r2SCAN meta-GGA gives LiTiPtGa (space group P-43m) a heat of formation of -0.6 eV per atom.

HSE06 hybrid DFT gives Ni2PtAl3 (space group Cmmm) a theoretical band gap of 0.0 eV.

SevenNet-l3i5 (machine-learned potential) predicts that TaPt2Pd (space group Pmmn) (remark: without LO-TO splitting) has a highest Γ-point phonon frequency of 184 cm^-1.

HSE06 hybrid DFT gives ZnBH5 (space group C2/c) an average electron effective mass of 0.53 m0.

DFT (PBEsol) gives CaYB2S6 (space group R-3) (at 2 GPa) an average volume per atom of 21 A^3/atom.

r²SCAN+D3(BJ)-ATM gives C6H6In2F2O4 (space group P-1) (at 1 GPa) a theoretical band gap of 3.5 eV.

r²SCAN+rVV10 gives MoPt3Si5 (space group P3m1) a heat of formation of -0.3 eV per atom.

PET-OMat-S (machine-learned potential) predicts that Ti4VSe8 (space group C2/m) has a frequency of the lowest Γ-point optical mode (negative values denote imaginary frequencies) of 99.00 cm^-1.